Simulation summary

Q: What does r²SCAN give for an O vacancy with added NH near the interface of amorphous HfO2 on amorphous In2O3 (2.4 Å deep in a-In2O3, measured from interface 1) (remark: one site in one model; a lower structure may be missing; the passivant doesn't stay bonded at the defect; the defect moves or rebonds away from this site; not checked against measurements)?
A: The passivation energy relative to N2 and H2 molecular reservoirs (negative = exothermic), E_F at midgap of amorphous In2O3 is 1.27 eV.

Q: What does HSE06+D3(BJ) give for an O vacancy with added NH near the interface of amorphous SiO2 on monolayer MoS2 (1.8 Å into the amorphous SiO2 from interface 1) (remark: one site in one model; not checked against measurements)?
A: The passivation reaction energy (negative if exothermic) exchanging atoms with N2 molecules and H2 molecules (Fermi level at mid-gap of monolayer MoS2) is -3.49 eV and the passivation reaction energy (negative if exothermic) from NH3, releasing H2 (Fermi level at mid-gap of monolayer MoS2) is -2.37 eV.

Task: estimate the HISS result for an O vacancy with added NH near the interface of amorphous SiO2 on amorphous InGaZnO4 (0.7 Å deep in a-InGaZnO4, measured from interface 2) (remark: one site in one model; a lower structure may be missing; not checked against measurements).
Answer: passivation energy relative to N2 and H2 molecular reservoirs (negative = exothermic), E_F at midgap of amorphous InGaZnO4 1.02 eV and passivation reaction energy ΔE (reactant NH3, product H2, negative if exothermic), E_F at amorphous InGaZnO4 midgap 2.25 eV

Task: estimate the HSE06 result for N3≡Si• + NH2 near the polar-face Si3N4/GaN interface (interface 2 between GaN (N face, (000-1)) and amorphous Si3N4, 5.1 Å into the Si3N4) (remark: one site in one model; the site was built around H, so may be tight; a lower structure may be missing; not checked against measurements).
Answer: passivation reaction energy (negative = exothermic) with N2 and H2 molecules as reservoirs, E_F at mid-gap of GaN -2.70 eV and ΔE_pass for NH3 → 1/2 H2 passivation (exothermic < 0), E_F at midgap of GaN -1.59 eV